{"formula": "amorphous SiO2 with 4.1×10¹⁴ OH/cm²", "case": "dichlorobis(cyclopentadienyl)hafnium adsorbed on a full inhibitor layer of bis(dimethylamino)dimethylsilane (bound by SiMe2(NMe2)2 + H* → SiC4H12N* + C2H7N; 2.1 per nm²), less one molecule per cell,, supercell area of 1.45 nm²", "xc": "transition-state theory on HSE06-D3(BJ)//r2SCAN+rVV10", "remark": "not checked against measurements; one patch of a glass that a learned potential made; the reference layer relaxed to a lower form; the slab has a lower form; with estimated vibrations", "activation energy for molecular desorption from the Arrhenius equation at 250 °C [eV]": 0.87, "log10 k_des (k_des in s⁻¹) for desorption of the intact molecule at 150 °C": 7.2, "log10 k_des (k_des in s⁻¹) for desorption of the intact molecule at 250 °C": 9.2, "log10 k_des (k_des in s⁻¹) for desorption of the intact molecule at 350 °C": 10.6}
{"formula": "amorphous Si3N4 with 4.3 NH2 and 4.3 NH per nm²", "case": "bis(ethylbenzene)molybdenum adsorbed on a full inhibitor layer of butanal (bound by butanal → C4H8O*; 0.9 per nm²), 1.16 nm² cell", "xc": "transition-state theory on ωB97M-V//r2SCAN+rVV10", "remark": "not checked against measurements; crowded by its periodic images; one patch of a glass that a learned potential made; the slab has a lower form; with estimated vibrations", "activation energy for molecular desorption from the Arrhenius equation at 250 °C [eV]": 1.19, "log10 k_des (k_des in s⁻¹) for desorption of the intact molecule at 150 °C": 4.2, "log10 k_des (k_des in s⁻¹) for desorption of the intact molecule at 250 °C": 6.9, "log10 k_des (k_des in s⁻¹) for desorption of the intact molecule at 350 °C": 8.8}